## gaseous BN, name: boron mononitride
binary-encounter-Bethe (BEB) theory on Hartree-Fock orbitals with an ωB97M-V threshold results
remark: not checked against measurements
total ionization cross section at an incident electron energy of 100 eV: 3.38 Å²
total ionization cross section at an incident electron energy of 200 eV: 2.70 Å²
total ionization cross section at an incident electron energy of 500 eV: 1.60 Å²
total ionization cross section at an incident electron energy of 1000 eV: 0.976 Å²

## gas-phase reaction InH2(iBu) → InH2 + iBu
PBE0-D3(BJ) results
reactant In-C distance to the leaving group: 2.170 angstrom
total WMBO to the leaving ligand: 0.87
k_rel (relaxed force constant) of the bond undergoing dissociation: 180 N/m
Bader charge of the leaving ligand in the reactant: -0.37 e
electronic dissociation energy to frozen fragments: 292 kJ/mol

## H3O⁺-assisted HF attack on SiH2(NH2)–NHSiH3 (molecular model of hydrogen-rich SiN_x or polysilazane) in water with cleavage of the Si–N bond, 3 additional explicit water molecules, 1 M preassociated etchant, associative pathway
DLPNO-CCSD(T)/CBS//B3LYP-D4 plus ωB97M-V/SMD solvation results
remark: this method missed its lab check
Gibbs free energy change from the separated reactants to the fourth intermediate (an adduct) at 25 °C: -85.2 kJ/mol
ΔG of the product complex vs. separated reactants (25 °C): -117.9 kJ/mol

## amorphous Ga2O3, O atom (of a hydroxyl; neighbours Ga at 1.92 Å (which has 4 O), Ga at 1.93 Å (5 O); H at 0.968 Å; 0.97 Å from the defect) at interstitial H (charge +1; as a hydroxyl; nearest metals Ga at 2.5 Å, Ga at 2.6 Å, Ga at 2.9 Å, Ga at 3.0 Å and Ga at 3.3 Å)
r2SCAN results
remark: such values missed their lab check; a learned potential made the glass; the sign means little, as η is near 1
¹⁷O quadrupolar coupling constant C_Q: 7.41 MHz
EFG asymmetry parameter η: 0.93

## alpha-quartz SiO2, complex formed by Si-site Ge and O-site N, charge +1, spin 1, about C1 symmetry, nucleus: N with 1 Si at 1.81 Å and 1 Ge at 1.90 Å, part of the defect and with the most spin
DD-PBE0 on HSE06 geometries results
isotropic part of the nitrogen-14 hyperfine tensor: 34.8 MHz
dipolar hyperfine coupling T of ¹⁴N (A∥ = A_iso + 2T): -22.6 MHz
C_Q(¹⁴N): -4.36 MHz
∫(ρ↑ − ρ↓) dV over the atom's Voronoi cell: 1.856 electrons

## wurtzite GaN with 25% B on the cation sublattice, 0 GPa, Ga36B12N48 quasirandom supercell, single configuration, one polar domain
HSE06 results
remark: not checked against measurements
piezoelectric tensor component e33: 0.14 C/m2
piezoelectric tensor component e31: -0.40 C/m2
piezoelectric tensor component e15: -0.18 C/m2
effective piezoelectric stress coefficient e31,f of a clamped film: -0.44 C/m2

## SiMe3(OMe) adsorbed on β-Si3N4(0001) with 6.0 F and 6.0 NH per nm², coverage 0.67 per nm², intact
r2SCAN+rVV10 results
net Bader charge of the adsorbate: 0.04 e
E_vac(after adsorption) − E_vac(before adsorption): -0.33 eV

## gas-phase ligand exchange Cu(acac)2 + AlH(CH3)2 → CuH(acac) + Al(acac)(CH3)2, acac: acetylacetonate
transition-state theory with Eckart tunneling on PBE0-D3(BJ)//ωB97X-D3(BJ) results
remark: not checked against measurements; in ωB97M-V at 300 °C it's limited by collisions, so only an upper bound; overstated, as the saddle lies below the reactants
base-10 logarithm of the limiting high-pressure rate constant k_∞ in cm³ molecule⁻¹ s⁻¹ at 100 °C: -9.5
base-10 logarithm of the limiting high-pressure rate constant k_∞ in cm³ molecule⁻¹ s⁻¹ at 200 °C: -9.4
base-10 logarithm of the limiting high-pressure rate constant k_∞ in cm³ molecule⁻¹ s⁻¹ at 300 °C: -9.4
base-10 logarithm of the limiting high-pressure rate constant k_∞ in cm³ molecule⁻¹ s⁻¹ at 400 °C: -9.4

## adsorbate-free Mo(110), surface Mo atom (bonded to H and 10 Mo; level with the adsorbate-free surface's top heavy atom; one of 3 alike) beside adsorbed atomic H, surface coverage 0.89 nm⁻²
r2SCAN ΔSCF on r2SCAN+rVV10 geometries results
E_B(Mo 3d5/2) (E_F = 0, calibrated to one experimental line): 227.75 eV
molybdenum 3d5/2 core-electron binding energy shift (ΔCEBE) from the same level in the substrate: -0.15 eV
Mo 3d5/2 initial-state shift vs. the substrate line: -0.01 eV
relaxation contribution to the Mo 3d5/2 chemical shift with respect to the substrate peak: -0.14 eV

## amorphous InGaZnO4 with 6.9 OH groups per square nanometer, reaction O-H* + Ti(NMe2)4 → O-Ti(NMe2)3* + HNMe2 (first ligand exchange), 1.16 nm² supercell
r2SCAN+rVV10 results
remark: one patch of a glass that a learned potential made; other bonds change too
Bader charge of the reacting H atom at the transition state: 0.58 e
Bader charge of the reacting Ti atom at the transition state: 2.16 e
Bader charge of the reacting N atom at the transition state: -1.19 e

## TiN(111) with θ(O) = 1 at the next N sites and θ(H) = 1/3 on top of the O, reaction O-H* + SiMe2(NMe2)2 → O-SiMe2(NMe2)* + HNMe2 (SiMe2(NMe2)2 = bis(dimethylamino)dimethylsilane), cell footprint 0.93 nm², gas pressure set to 10 Pa
transition-state theory on r2SCAN+rVV10 results
remark: this method missed its lab check on sticking probabilities; from a constrained structure, not a true saddle; with estimated vibrations
lg(r_net / s⁻¹) per site, competing pathways excluded, T = 150 °C: -6.3
lg(r_net / s⁻¹) per site, competing pathways excluded, T = 250 °C: -5.4
lg(r_net / s⁻¹) per site, competing pathways excluded, T = 350 °C: -4.8
lg(r_net / s⁻¹) per site, competing pathways excluded, T = 450 °C: -4.3

## ferroelectric LiTaO3 (R3c, no. 161), Li-site Hf
r2SCAN results
remark: this charge state isn't settled
r_min(Hf–O), charge state q = +2: 2.05 angstrom
Hf off-site displacement, q = +2: 0.14 angstrom

## reaction SiI* + H* → HI* + Si* on Si-terminated hexagonal MoSi2(10-11)
rev-vdW-DF2 results
remark: this method missed its lab check; no saddle was found on the path
forward barrier on the proposed reaction coordinate, measured from the reactants adsorbed apart from each other: 1.65 eV

## gaseous PtClF5
PW6B95-D3(BJ)//ωB97X-D3(BJ) results
remark: the singlet is spin-contaminated, so the true gap may be twice this; strong spin-orbit coupling is left out
E(singlet) − E(triplet): 10.3 kJ/mol

## LaPt4Ge12 (Im-3, no. 204), relaxed using the r2SCAN functional
HSE06 + Boltzmann transport with a constant mean free path results
remark: the same calculation in r2SCAN missed its lab check
n_H(295 K) from the magnitude of the mean Hall coefficient: 2.57 ×10²² cm⁻³
Hall mobility per nm of mean free path at 295 K: 1.43 cm²/(V s)

## Te-substituted GaN (P63mc, N-site dopant fraction 6.25%, dopant concentration 2.7×10²¹ cm⁻³), neutral dopants arranged periodically, fixed undoped r2SCAN cell, without spin-orbit interaction
HSE06 on r2SCAN geometries results
remark: not checked against measurements; its carriers are neither clearly free nor bound; the valence band edge is ill-defined
mean energy of the Te p level in the valence band (above the valence band edge): -0.11 eV
bottom of the Te p level in the valence band (above the valence band edge): -0.23 eV
top of the Te p level in the valence band (above the valence band edge): -0.07 eV
filling of the Te p level in the valence band: 100 %
share on Te of the Te p level in the valence band: 35 %